Calculated properties

DD-PBE0 on HSE06 geometries run on gallium(III) nitride, Ir at the Ga position, charge +1, spin 1/2, about Cs symmetry, nucleus: Ga with 4 N at 1.93 to 1.94 Å, 3.26 Å from the atom with the most spin, mean of 2 alike (remark: the isotropic part lacks core polarization) finished: A_iso(⁶⁹Ga) = 25.2 MHz, Ga-69 dipolar hyperfine constant A_dip (A∥ = A_iso + 2A_dip) = 3.77 MHz
DD-PBE0 on HSE06 geometries run on beta-Ga2O3 (C2/m), Al on Ga's site next to Zn on Ga's site, charge 0, spin 1/2, on the Ga site with 4 O at a mean 1.84 Å and the Ga site with 6 O at a mean 2.00 Å, about C1 symmetry, nucleus: Ga with 4 O at 1.83 to 1.87 Å, 3.26 Å from the atom with the most spin (remark: the isotropic part lacks core polarization) finished: A_iso(⁶⁹Ga) = -22.8 MHz, Ga-69 dipolar hyperfine constant A_dip (A∥ = A_iso + 2A_dip) = 0.54 MHz